Computed values

When the N_O defect (site 1 of 3) in SrGa2O4 in Ama2, #40 (on 1 of 24 sublattice sites) is calculated with r²SCAN, the lattice constant a is 8.600 Å, the lattice constant b is 8.997 Å, the lattice constant c is 5.338 Å, the mean distance from the doped site to its 2 nearest neighbours is 1.883 Å and the change in volume per atom is 0.673 %. When the Na_Ti defect in rock salt TiN (on 1 of 27 sublattice sites) is calculated with r²SCAN, the lattice constant a is 4.245 Å, the mean distance from the doped site to its 6 nearest neighbours is 2.210 Å and the change in volume per atom is 0.370 %. We ran PBEsol on In2Ga2S3Se3 in R3, #146 and found that its lattice constant a is 6.526 Å and its lattice constant c is 17.52 Å. When the Si_Ge defect in Sc3NiGa3Ge2 in P31m, #157 (on 1 of 6 sublattice sites) is calculated with r²SCAN, the lattice constant a is 6.633 Å, the lattice constant c is 3.939 Å, the mean distance from the doped site to its 9 nearest neighbours is 2.721 Å and the change in volume per atom is -0.589 %.